First-principles data

| crystal | method | specific resistance [fΩ m²] |
|---|---|---|
| Ru (21-30) grain boundary with substitutional S at the tight site | LDA (CP2K, unrelaxed, basis: double-ζ polarised) | 0.9214 |
| Σ13(510) copper grain boundary with sulfur substituted at the compressed site and a vacancy at the spacious site | r²SCAN (CP2K, on a learned potential's structure) | 0.5271 |